First-principles data

Crystal & Case & Functional & Remark & q_Si (IAO, ground state) [e] \\
\hline
Si4O5N2 on Si(001) & Si atom (bonded to 1 N at 1.80 Å and 3 Si at 2.29 to 2.45 Å; 1.0 Å from the defect's centre; 1.3 Å into the amorphous Si4O5N2 from the interface) at an N vacancy (charge -1; 1.6 Å into the amorphous Si4O5N2 from the interface) in a stack & hybrid DFT (HSE06) & one small model of the interface & 0.27 \\
SiO2-covered 4H-SiC(1-100) & Si atom (bonded to 3 C at 1.86 to 1.88 Å; 0.0 Å from the defect's centre; 0.4 Å into the 4H-SiC from the interface) at a Si dangling bond (backed by three C) (charge 0; spin moment 1 μB; 0.4 Å into the 4H-SiC from the interface) in a stack & hybrid DFT (HSE06) & one small model of the interface & 0.78 \\
HfO2/SiO2/Si0.75Ge0.25(001) (channel strained to Si) & Si atom (bonded to 3 Si at 2.34 to 2.42 Å; 2.3 Å from the defect's centre; 3.1 Å into the Si0.75Ge0.25 from the Si0.75Ge0.25/SiO2 interface at the channel's upper face) at a Si vacancy (charge -1; spin moment 1 μB; 1.7 Å into the Si0.75Ge0.25 from the Si0.75Ge0.25/SiO2 interface at the channel's upper face) in a stack & hybrid DFT (HSE06) & one small model of the interface; the alloy is an ordered stand-in; atoms move off their sites & -0.09 \\